Simulation summary

1. CrO6W (P4/mmm): PET-MAD-S 1.6 (machine-learned potential) bulk elastic modulus 222 GPa
2. wurtzite zinc telluride (P63mc): PBEsol bulk elastic modulus 52 GPa; vs experiment: ZnTe (zincblende, F-43m): bulk modulus 51 GPa
3. ordered WSi0.5Ge0.5 (Pmmm): PET-OMat-S (machine-learned potential) bulk elastic modulus 197 GPa
4. ordered GaTe0.5S0.5 (R-3m): LDA bulk elastic modulus 67 GPa